Crystal	Functional	Density of states within about 0.2 eV of the Fermi level [states/eV per atom]	Mean Fermi velocity [10⁵ m/s]
CsCl-type CuZr	PBEsol	1.347	3.073